Computed values

Compound & Case & Theory & Remark & Result \\
\hline
w-GaN:B with B at 4.17% of cation sites & (0001) film, εxx = εyy = +1%, single SQS cell (Ga46B2N48) & DFT-PBEsol & not checked against measurements & a 3.187 angstrom; lattice constant c 5.120 angstrom \\
polar orthorhombic (Pca2_1) HfO2, Al on 12.5% of cation sites, Ti on 6.25% of cation sites, compensating O vacancies on 3.12% of O sites & no applied stress, one SQS realization with cell contents Hf26Al4Ti2O62 & hybrid DFT (HSE06) & not checked against measurements; the polar phase is strongly distorted & a 5.254 angstrom; unit-cell edge b 4.961 angstrom; lattice constant c 5.046 angstrom \\
polar orthorhombic (Pca2_1) ZrO2, Y on 12.5% of cation sites, Si on 6.25% of cation sites, compensating O vacancies on 3.12% of O sites & no applied stress, one SQS realization with cell contents Zr26Y4Si2O62 & r2SCAN+rVV10 & not checked against measurements & a 5.251 angstrom; unit-cell edge b 5.095 angstrom; lattice constant c 5.115 angstrom \\
zinc blende Al0.75Sc0.25N doped with Si on 18.8% of cation sites, charge-compensated by cation vacancies on 6.25% of cation sites & no applied stress, one SQS realization with cell contents Al24Sc12Si9N48 & DFT (LDA) & not checked against measurements & a 4.400 angstrom \\